Simulation summary

lanthanum hexaboride (space group No. 221), Ba substitutional on La, site fraction 1/8
functional: DFT-PBEsol
unit-cell edge length a: 4.143 Å
mean distance between the dopant and its 24 nearest neighbours: 3.056 Å
change in average atomic volume: 0.904 %

YCaNa3Se4 (space group No. 215), neutral Ca-on-Y antisite, 36-atom supercell, referenced to the pure elements
functional: DFT-PBE
defect formation energy: 1.52 eV